Crystal	Symmetry	Case	Theory	Theoretical smallest direct gap [eV]	experimental value
In₂Te₅	Cmc2₁	-	PBE0@PBE	2.103	-
orthorhombic BaH₂	-	-	PBEsol	3.136	-
MgCaO2	R-3m	(10-10) surface, 5.5 Å film	PBEsol	2.306	-
CaV2O6	C2/m	-	LDA	2.780	-
rhombohedral MoS₂	-	-	PBE+D3(BJ)	1.774	-
anatase TiO₂	-	(110) face, 5.3 Å thick layer	PBEsol	2.913	bulk TiO2 (anatase, I41/amd): smallest direct gap = 3.5 eV
MgZnNF	P6̄m2	(112̄0) face, 3.5 Å thick layer	HSEsol	3.667	-
Ti₂CO₂	I4̄m2	sheet, 1L	PBE+D3(BJ)	1.108	-
Ca₃S₂Se	P6̄m2	(112̄0) face, 4.0 Å thick layer	LDA	2.660	-
chalcopyrite AgGaS₂	-	-	PBE+D3(BJ)	1.313	band gap = 2.75 eV (298 K)
In2NP	P3m1	(11-20) surface, 3.9 Å film	HSE03	2.316	-
PbSnSeTe	R3m	(112̄0) face, 6.6 Å thick layer	HSE06@PBE	1.108	-